Simulation summary

Task: estimate the ωB97X-D3(BJ) result for gaseous AsH(OiPr)2 (name: diisopropoxyarsine).
Answer: Hirshfeld charge on As 0.33 e, Hirshfeld charge of the lone H atom attached to the central As atom -0.03 e and Hirshfeld charge on each isopropoxo ligand -0.15 e